Simulation summary

Crystal & Symmetry & Case & Theory & Remark & Unrelaxed formation energy [eV] & Change of net moment [μB] \\
\hline
Ce-In compound Ce₃In & Pm3̄m & V_Ce× defect, under cerium-rich conditions & DFT-r2SCAN & - & 1.80 & -2.5 \\
UCrB4 & Pbam & neutral U vacancy, U-rich & DFT-r2SCAN & - & 4.48 & 0.6 \\
Heusler Co₂MnGa & - & V_Mn× defect, under manganese-rich conditions & DFT-r2SCAN & ends as Co on Mn's site beside a vacancy of Co & 2.62 & 3.5 \\
delafossite AgInO₂ & R3̄m & V_O× defect, under oxygen-rich conditions & DFT-r2SCAN & - & 3.79 & 0.0 \\